crystal & space group & functional & result \\
\hline
Pd3MgLa2P4 & P-4m2, #115 & r2SCAN & quadrupole coupling size (Mg) 0.276 MHz; highest NQR line (Mg) 0.083 MHz \\
CuPtRhHf & Pmmm, #47 & r2SCAN & unscreened plasma energy of free electrons 2.93 eV; least unscreened plasma energy over polarisations 2.85 eV; lowest plasmon 13.88 eV; sunlight absorbed by an opaque piece 44 %; daylight through a 10 nm film 10 %; width of hyperbolic range 0.00 eV \\
Bi5AgSe8 & F-43m, #216 & r2SCAN+rVV10 & field gradient Vzz (Ag) 0.00 ×10²¹ V/m² \\
Ga4Pt3RhCa2 & P-4m2, #115 & r2SCAN & bulk modulus 118 GPa \\
GdLa7O12 & I212121, #24 & r2SCAN shifted to the HSE06 gap & refractive index at 589 nm (along a) 1.99; refractive index at 589 nm (along b) 1.98; refractive index at 589 nm (along c) 1.98 \\
CrCs3Br6 & P21/c, #14 & r2SCAN+U+rVV10 & mean Bader basin volume (Cs) 39.7 Å³; mean Bader basin volume (Cr) 10.2 Å³; mean Bader basin volume (Br) 40.8 Å³ \\
TiCrLi2O4 & Pnma, #62 & r2SCAN+U & net moment 0.25 μB per atom \\
BaFeO4 & Pnma & r2SCAN+U & electron mass (along b) 2.5 m_e; electron mass (along a) 28 m_e; electron mass (along c) 32 m_e \\
Rb2LiPbCl5 & Cmc21 & r2SCAN+rVV10 & volume 28.9 Å³ per atom \\
Al4Cu2LaSi & Pmm2, #25 & r2SCAN & mean Bader charge (La) 1.37 e; mean Bader charge (Cu) -1.64 e; mean Bader charge (Al) 0.60 e; mean Bader charge (Si) -0.50 e \\
WTiCrO6 & P42nm, #102 & HSE06 & calculated band gap 1.08 eV \\
Zr5Ti7O24 & Pc & r2SCAN & electron mass (at 3° from the normal to the ab plane) 7.4 m_e; electron mass (at 3° from a) 11 m_e; electron mass (along b) 36 m_e \\
K2NF7 & P-1 & r2SCAN & net moment 0.20 μB per atom \\
Bi3La4Te & I4/mmm, #139 & r2SCAN+rVV10 & elastic constant (C11) 139 GPa; elastic constant (C12) 13.6 GPa; elastic constant (C13) 13.7 GPa; elastic constant (C33) 139 GPa; elastic constant (C44) 18.7 GPa; elastic constant (C66) 18.8 GPa \\
BaCu(SO4)2 & P-1 & r2SCAN+U & nearest neighbours (S–O) 1.46 Å; nearest neighbours (Cu–O) 1.99 Å; nearest neighbours (Ba–O) 2.85 Å \\
Ga8Pt3Pd2 & Cmmm, #65 & r2SCAN & states at Fermi level with spin-orbit coupling 0.37 per eV per atom \\
PdRu2Sc8 & Imm2, #44 & r2SCAN & electrons per atom (filled shells, Sc 3d) 1.8; band centre from the Fermi level (filled shells, Sc 3d) -1.43 eV; electrons per atom (filled shells, Ru 4d) 7.6; band centre from the Fermi level (filled shells, Ru 4d) -2.13 eV; electrons per atom (filled shells, Pd 4d) 9.2; band centre from the Fermi level (filled shells, Pd 4d) -3.62 eV \\
Sc4AsTe3 & Cmmm, #65 & r2SCAN & interband ε2 (0.5 eV) 21; interband ε2 (0.75 eV) 17; interband ε2 (1 eV) 17; interband ε2 (1.25 eV) 10; interband ε2 (1.5 eV) 6.7; interband ε2 (2 eV) 6.1 \\
Ir6CoV & P4/mmm, #123 & r2SCAN & states at Fermi level with spin-orbit coupling 0.83 per eV per atom; cohesive energy with spin-orbit coupling 6.20 eV/atom \\
Ag2PdMg3 & P4/mmm, #123 & r2SCAN & bulk modulus 79 GPa \\
Ba2MgO3 & C2/c & r2SCAN & bulk over shear modulus 2.16; longitudinal sound speed 4.81 km/s; transverse sound speed 2.58 km/s; mean sound speed 2.88 km/s; Debye temperature 329 K; minimum lattice thermal conductivity 0.82 W/(m K) \\
MgEuBaSb2 & Cmc21, #36 & r2SCAN+rVV10 & states at the Fermi level per eV per atom of its element (Ba 5d) 0.020; states at the Fermi level per eV per atom of its element (Eu 5d) 0.020; states at the Fermi level per eV per atom of its element (Eu 4f) 0.39; states at the Fermi level per eV per atom of its element (Sb 5s) 0.00; states at the Fermi level per eV per atom of its element (Sb 5p) 0.017 \\
Cu3Hf2Sc3 & Immm, #71 & r2SCAN & width of hyperbolic range 0.00 eV; mean interband ε2 from 800 to 2500 nm 35 \\
CaKBr3 & Cmcm, #63 & r2SCAN+rVV10 & field gradient Vzz (K) 0.31 ×10²¹ V/m²; field gradient's asymmetry (K) 0.56; quadrupole coupling size (K) 0.454 MHz; highest NQR line (K) 0.239 MHz; field gradient Vzz (Ca) 0.64 ×10²¹ V/m²; field gradient's asymmetry (Ca) 0.47 \\